First-principles data

lithiophilite (lithium manganese phosphate), (011) surface
functional: r²SCAN+U
surface energy γ: 0.9 J m-2

V3IrAl2 (P6/mmm), (20-21) surface
functional: DFT-PBEsol
work function Φ: 4.6 eV